Computed values

Task: estimate the DFT-HSE06 result for a neutral Mo monovacancy (V_Mo) in Mo2Si (space group I4/mcm, tetragonal) (Si-rich environment, 24 atoms per supercell) (remark: doubtful: it includes the strain energy of another functional's geometry).
Answer: E_f 1.73 eV

Q: What does OFR2 give for a neutral Ag-on-Au antisite (Ag_Au) in AlAg7Au3 (space group P3, trigonal) (33-atom supercell, referenced to the pure elements) (remark: doubtful: it includes the strain energy of another functional's geometry)?
A: The E_f is 0.18 eV.

Task: estimate the PET-OMat-S (machine-learned potential) result for a neutral Cu monovacancy (V_Cu) (site 2 of 2) in Ga6Cu6Y (space group C2/m, monoclinic) (26-atom supercell, referenced to the pure elements).
Answer: E_f 0.75 eV

Q: What does DFT-PBEsol give for the neutral H interstitial (H_i) in ZnAu (space group P2_13, cubic) (Zn-rich environment, 32 atoms per supercell)?
A: The E_f is 0.73 eV.

Task: estimate the DFT-HSE06 result for a neutral Pd-on-Y antisite (Pd_Y) in Pd2ScY (space group Fm-3m, cubic) (32-atom supercell, referenced to the pure elements) (remark: doubtful: it includes the strain energy of another functional's geometry).
Answer: E_f 0.55 eV

Task: estimate the DFT-HSE06 result for a neutral B monovacancy (V_B) (10-fold site) in Co4B3 (space group C2/c, monoclinic) (B-rich environment, 42 atoms per supercell) (remark: doubtful: it includes the strain energy of another functional's geometry).
Answer: E_f 0.10 eV

Task: estimate the DFT-HSE06 result for a neutral Zn-on-vanadium antisite (Zn_V) in Zn2V3N (space group P4_132, cubic) (24-atom supercell, referenced to the pure elements) (remark: doubtful: it includes the strain energy of another functional's geometry).
Answer: E_f 2.55 eV

Q: What does DFT-PBEsol give for the neutral C interstitial (C_i) in MoTi3Si4 (space group Pmmm, orthorhombic) (32-atom supercell, referenced to the pure elements)?
A: The E_f is 0.75 eV.

Q: What does DFT-HSE06 give for a neutral C-on-Si antisite (C_Si) in Ti2CSi MAX phase (32-atom supercell, referenced to the pure elements) (remark: doubtful: it includes the strain energy of another functional's geometry)?
A: The E_f is 3.07 eV.

Task: estimate the DFT-r2SCAN result for a neutral Sr monovacancy (V_Sr) in HfSrB2C2 (space group P-3m1, trigonal) (24-atom supercell, referenced to the pure elements).
Answer: E_f -1.71 eV

Q: What does DFT-PBEsol give for a neutral C interstitial (C_i) in CrMo3Ta2C6 (space group P3m1, trigonal) (48-atom supercell, referenced to the pure elements)?
A: The E_f is -0.06 eV.

Q: What does DFT-r2SCAN give for the neutral O interstitial (O_i) in Ga2In6N5As3 (space group P3m1, trigonal) (48-atom supercell, referenced to the pure elements) (remark: doubtful: the cells may differ in a second way, such as a distortion that only some of them made, so their differences needn't come from the stated change)?
A: The E_f is -2.30 eV.

Task: estimate the LAK result for a neutral Y monovacancy (V_Y) (site 1 of 2) in InSc3Y2N6 (space group Pm, monoclinic) (24-atom supercell, referenced to the pure elements) (remark: doubtful: it includes the strain energy of another functional's geometry).
Answer: E_f 9.01 eV

Q: What does MACE-MPA-0+D3(BJ) (machine-learned potential) give for a neutral Ba monovacancy (V_Ba) in BiScBa2O6 (space group R-3, rhombohedral) (30-atom supercell, referenced to the pure elements)?
A: The E_f is 9.07 eV.

Task: estimate the r2SCAN+SOC result for a neutral V-on-Ag antisite in K2AgVS4 (space group C2/c) (32-atom cell, from the pure elements) (remark: doubtful: it includes the strain energy of another functional's geometry).
Answer: E_f -1.58 eV

Q: What does DFT-PBEsol give for a neutral In monovacancy (V_In) in In2Pd (space group I4/mcm, tetragonal) (In-rich environment, 24 atoms per supercell)?
A: The E_f is 1.34 eV.